Calculated properties

Within TASK, the (010) surface of Al$_{3}$PAs$_{2}$ (Cmc2$_{1}$) (film thickness 10.3 Å) is found to have an E$_{vac}$ − E$_{VBM}$ of 5.80 eV.